Calculated properties

crystal & system & functional & shortest nonbonded distance from adsorbate H to surface In [Å] & largest change in Si-H bond length on adsorption [Å] \\
\hline
SiH3(NMe2) adsorbed on InP(100)-(2×2), ending in P dimers with one H each & adsorbed without dissociation, 0.72/nm² & r²SCAN+rVV10 & 3.14 & 0.010 \\